{"compound": "tetragonal Ag2Ba2CoO2Se2 (103) surface", "space_group": "I4/mmm", "system": "top layer CoO, then BaAg and, on the other side, top layer BaAg, then OSe2", "method": "r²SCAN", "γ_avg [J m-2]": 0.59, "occupied surface-state level above the bulk VBM [eV]": 0.33, "mean surface stress (f_xx + f_yy)/2 (tension positive) [N/m]": -0.2}
{"compound": "monoclinic O14RhSi2Sr8 (20-1) surface", "space_group": "C2", "system": "top layer O, then SiO", "method": "r²SCAN", "γ_avg [J m-2]": 1.05, "mean surface stress (f_xx + f_yy)/2 (tension positive) [N/m]": 0.9}
{"compound": "tetragonal barium aluminum silicide (Ba2Al7Si)", "space_group": "P-4m2", "system": "(001) face, top layer Al, then AlSi and, on the other side, top layer Ba, then Al and 2 Al", "method": "r²SCAN", "γ_avg [J m-2]": 1.05, "mean surface stress (f_xx + f_yy)/2 (tension positive) [N/m]": 0.8}
{"compound": "cubic intermetallic HfNiCuIn (111) surface", "space_group": "F-43m", "system": "top layer In, then Ni and, on the other side, top layer Cu, then Hf", "method": "r²SCAN", "γ_avg [J m-2]": 1.87, "mean surface stress (f_xx + f_yy)/2 (tension positive) [N/m]": 1.6}
{"compound": "RhGa3", "space_group": "P42/mnm", "system": "(111) surface, ending in Ga over 2 Ga and, on the other side, ending in 2 Ga over Rh", "method": "r²SCAN", "γ_avg [J m-2]": 0.91, "mean surface stress (f_xx + f_yy)/2 (tension positive) [N/m]": 1.4}
{"compound": "CaY2Cu3", "space_group": "P4/mmm", "system": "(100) surface, ending in CaY2 over 3 Cu and, on the other side, ending in 3 Cu over CaY2", "method": "r²SCAN", "γ_avg [J m-2]": 1.26, "mean surface stress (f_xx + f_yy)/2 (tension positive) [N/m]": 0.5}
{"compound": "Zr2Fe", "space_group": "I4/mcm", "system": "(110) surface, ending in Zr over 2 Fe and, on the other side, ending in 2 Zr over Zr", "method": "r²SCAN", "γ_avg [J m-2]": 1.83, "mean surface stress (f_xx + f_yy)/2 (tension positive) [N/m]": 0.2}
{"compound": "Ca3Ni2O7", "space_group": "Cmc21", "system": "(001) surface, ending in 2 O over Ca and, on the other side, ending in 2 O over 2 Ca", "method": "r²SCAN", "γ_avg [J m-2]": 1.12, "mean surface stress (f_xx + f_yy)/2 (tension positive) [N/m]": 0.3}
{"compound": "hexagonal intermetallic YAu2Ga (10-10) surface", "space_group": "P6_3/mmc", "system": "top layer YAu2, then YAu2 and, on the other side, top layer 2 Ga, then YAu2", "method": "r²SCAN", "γ_avg [J m-2]": 1.19, "mean surface stress (f_xx + f_yy)/2 (tension positive) [N/m]": 1.3}
{"compound": "orthorhombic Al3Cu2FeHfZr2 (011) surface", "space_group": "Amm2", "system": "top layer Al, then ZrFeAl, Al, Cu and Hf and, on the other side, top layer Cu, then Zr", "method": "r²SCAN", "γ_avg [J m-2]": 1.98, "mean surface stress (f_xx + f_yy)/2 (tension positive) [N/m]": 1.8}
{"compound": "rhombohedral zirconium ruthenium antimonide (Zr3Ru4Sb)", "space_group": "R-3m", "system": "(10-11) face, top layer Sb, then Ru and, on the other side, top layer Ru, then Zr, Ru, Zr, Ru and Zr", "method": "r²SCAN", "γ_avg [J m-2]": 1.93, "mean surface stress (f_xx + f_yy)/2 (tension positive) [N/m]": 2.5}
{"compound": "tetragonal silver mercury indium telluride (Ag3Hg2In3Te8)", "space_group": "P-4", "system": "(001) face, top layer half a layer of Hg, then 2 Te", "method": "r2SCAN+rVV10", "γ_avg [J m-2]": 0.24, "mean surface stress (f_xx + f_yy)/2 (tension positive) [N/m]": 0.3}
{"compound": "TmCoGa5", "space_group": "P4/mmm", "system": "(100) surface, ending in TmCoGa2 over 3 Ga and, on the other side, ending in 3 Ga over TmCoGa2", "method": "r²SCAN", "γ_avg [J m-2]": 1.33, "mean surface stress (f_xx + f_yy)/2 (tension positive) [N/m]": 1.9}
{"compound": "hexagonal ruthenium niobium sulfide (RuNb3S6)", "space_group": "P6_322", "system": "(10-10) face, top layer Nb2S4, then RuNb2S4 and, on the other side, top layer RuNb2S4, then RuNb2S4", "method": "r²SCAN", "γ_avg [J m-2]": 1.58, "mean surface stress (f_xx + f_yy)/2 (tension positive) [N/m]": 0.1}
{"compound": "trigonal magnesium tantalum oxide (Mg3Ta6O11)", "space_group": "P-3m1", "system": "(0001) face, top layer Mg, then Mg and 3 O and, on the other side, top layer Mg, then 3 O", "method": "r²SCAN", "γ_avg [J m-2]": 1.59, "mean surface stress (f_xx + f_yy)/2 (tension positive) [N/m]": -0.9}
{"compound": "cubic uranium technetium silicide (U4Tc7Si6)", "space_group": "Im-3m", "system": "(111) face, top layer 3 Si, then U4Tc6 and, on the other side, top layer Tc, then 3 Si", "method": "r²SCAN", "γ_avg [J m-2]": 2.01, "mean surface stress (f_xx + f_yy)/2 (tension positive) [N/m]": 1.3}
{"compound": "full-Heusler Ni2SnTi (111) surface", "system": "top layer Ti, then Ni and, on the other side, top layer Ni, then Sn", "method": "r²SCAN", "γ_avg [J m-2]": 1.87, "mean surface stress (f_xx + f_yy)/2 (tension positive) [N/m]": 1.2}
{"compound": "cubic N8SiTi7 (111) surface", "space_group": "Fm-3m", "system": "top layer N, then N (out of 3 N) and Ti3Si and, on the other side, top layer 2 N (out of 3 N), then 4 Ti", "method": "r²SCAN", "γ_avg [J m-2]": 2.54, "mean surface stress (f_xx + f_yy)/2 (tension positive) [N/m]": 0.2}
{"compound": "orthorhombic vanadium boride (V5B6)", "space_group": "Cmmm", "system": "(001) face, top layer V3B2, then V2B4 and, on the other side, top layer V2B4, then V3B2", "method": "r²SCAN", "γ_avg [J m-2]": 4.45, "mean surface stress (f_xx + f_yy)/2 (tension positive) [N/m]": 1.6}
{"compound": "orthorhombic intermetallic Mn3Co (011) surface", "space_group": "Immm", "system": "top layer Mn, then Co and, on the other side, top layer Mn, then Mn and Co", "method": "r²SCAN", "γ_avg [J m-2]": 2.00, "mean surface stress (f_xx + f_yy)/2 (tension positive) [N/m]": 1.9}
{"compound": "trigonal lanthanum indium carbide (La9In3C2)", "space_group": "P-3m1", "system": "(10-10) face, top layer 2 La, then LaInC, 2 La and LaInC and, on the other side, top layer LaIn, then 2 La", "method": "r²SCAN", "γ_avg [J m-2]": 0.83, "mean surface stress (f_xx + f_yy)/2 (tension positive) [N/m]": 0.6}
{"compound": "CaCr2Al10", "space_group": "P4/nmm", "system": "(210) surface, ending in 2 Al over 4 Al and, on the other side, ending in CrAl3 over 2 Ca", "method": "r²SCAN", "γ_avg [J m-2]": 1.29, "mean surface stress (f_xx + f_yy)/2 (tension positive) [N/m]": 0.7}
{"compound": "Ti2Ru3As2", "space_group": "R3m", "system": "(10-11) surface, ending in half a plane of As over Ru, Ti, Ru, As and Ru and, on the other side, ending in half a plane of As over Ti", "method": "r²SCAN", "γ_avg [J m-2]": 2.06, "mean surface stress (f_xx + f_yy)/2 (tension positive) [N/m]": 2.0}
{"compound": "monoclinic nickel vanadium sulfide (NiV4S8)", "space_group": "C2/m", "system": "(31-2) face, top layer half a layer of S, then S, S and 2 V and, on the other side, top layer half a layer of S, then S and V", "method": "r²SCAN", "γ_avg [J m-2]": 0.47, "mean surface stress (f_xx + f_yy)/2 (tension positive) [N/m]": 0.7}